revPBE gives RhAl2 (P4/mmm) an atomic volume of 17.3 Å^3/atom.